Simulation summary

At the r²SCAN+rVV10 shifted to the HSE06 gap level, C12H13NO (P21) shows a refractive index at 589 nm for light polarized along b of 1.76, a refractive index at 589 nm at 21° to the c axis of 1.81 and a refractive index n at 32° from [100] (λ = 589 nm) of 2.20.
At the r2SCAN level, La4InSi (P21/m) shows a calculated energy gap of 0.0 eV.
At the r²SCAN+rVV10 level, KTlGeS3 (C2/m) shows an E_f of -0.8 eV per atom.
At the r2SCAN level, LaMg2In2 (I4/mmm) shows a g(E_F) of 0.31 per eV per atom.